DFT results

Formula; Space group; Case; Functional; Remark; Result
wurtzite AlN; -; pair made of a Ga dopant on an Al site and a Sc dopant on an Al site (Ga_Al–Sc_Al), charge state 0; DFT-r2SCAN; such values missed their lab check, which had only other elements; "Al 2p ΔBE (initial state, defective minus perfect crystal, 2-atom average at 3.9 Å from the defect center) -0.01 eV; Al 2p ΔBE (initial state, defective minus perfect crystal, 4-atom average at 4.5 Å from the defect center) -0.03 eV; ΔEB(Al 2p) w.r.t. perfect bulk (initial-state approx., 1 atom, 6.2 Å from defect center) 0.17 eV"
α-Al₂O₃; R3̄c; pair made of a Ca dopant on an Al site and a Hf dopant on an Al site (Ca_Al–Hf_Al), charge state -2; DFT-r2SCAN; such values missed their lab check, which had only other elements; "ΔEB(Al 2p) w.r.t. perfect bulk (initial-state approx., 1 atom, 2.8 Å from defect center) -1.24 eV; ΔEB(Al 2p) w.r.t. perfect bulk (initial-state approx., 1 atom, 3.0 Å from defect center) -0.87 eV; ΔEB(Al 2p) w.r.t. perfect bulk (initial-state approx., 1 atom, 3.7 Å from defect center) -2.42 eV"